Computed values

| Formula | System | Functional | Remark | Hf 4f7/2 binding energy (referenced to the vacuum level of the adsorbate-free surface, calibrated to one measured line) [eV] |
|---|---|---|---|---|
| fluorinated (001) surface of monoclinic HfO2 with a bridging F coverage of 7.6 nm⁻² | surface Hf atom (bonded to 4 O, 2 F and H; 1.1 Å below the adsorbate-free surface's top heavy atom) beside intact adsorbed B2H6, coverage 0.95 per nm² | PBEsol ΔSCF on r2SCAN+rVV10 geometries | its lab check passed, but had no case like this; one of several forms of this termination; the surface is metastable, as it has a lower form; its calibration, in a metal, may not carry over; at best metastable, as a reacted form is lower; less sure for a transition metal in a compound | 22.30 |